DFT results

formula  space group  system  theory  remark  result
Th2Pd2In (1 0 0)  P4/mbm, tetragonal  15.6 Å thick film  DFT (r2SCAN)  -  density of states within about 0.2 eV of the Fermi energy 0.777 states/eV per atom
BaCaSn (0 0 1)  Pnma, orthorhombic  4.8 Å thick film  DFT-PBEsol  -  theoretical energy band gap 0.43 eV
NbNi5  F-43m, cubic  neutral V_Nb, Nb-rich environment, 24 atoms per supercell  hybrid DFT (HSE06)  doubtful: it includes the strain energy of another functional's geometry  energy of formation 5.20 eV
MnCo2Ge  P4/mmm, tetragonal  neutral V_Mn, 32-atom host supercell  DFT (r2SCAN)  -  mean outward NN displacement Δr around the defect -0.028 Å; maximum atomic displacement in the host lattice 0.049 Å
MoRu4Co3  Cmm2, orthorhombic  W_Mo, substituted fraction x = 1/4  PBEsol+DMFT  -  largest persistent d-electron local moment in the paramagnet 0.389 μB; largest instantaneous d-shell moment m_inst 1.779 μB
Hf2FeIn (1 1 0)  P4/mmm, tetragonal  6.4 Å thick film  DFT-PBEsol  doubtful  density of states within about 0.2 eV of the Fermi energy 0.986 states/eV per atom
CoPtNi2  I-4m2  -  DFT-PBEsol  -  volume 11.7 A^3/atom
CoPdP (1 0 0)  P4/nmm, tetragonal  3.6 Å thick film  TM  doubtful  density of states within about 0.2 eV of the Fermi energy 0.714 states/eV per atom
ordered In0.25Al0.75As0.5Sb0.5 (11-20)  R3m, rhombohedral  4.3 Å thick film  DFT (r2SCAN)  -  E_vac − E_CBM 3.62 eV
MgYSc4Se8  R3m, rhombohedral  neutral V_Se (next to 4 Sc), 28-atom supercell, elemental reference states  DFT-PBEsol  -  energy of formation 4.32 eV
Zr2N2O (1 0 0)  I4/mmm, tetragonal  10.0 Å thick film  vdW-DF2  -  theoretical minimum direct band gap 2.607 eV
PNF2  Cmc21, orthorhombic  Sn_P, substituted fraction x = 1/8  TPSSh  -  theoretical widest band gap in the vicinity of the Fermi level 3.677 eV; theoretical HOMO-LUMO energy gap ΔE_HL 1.107 eV; M_tot per cell 1 μB; maximum site-projected spin moment 0.565 μB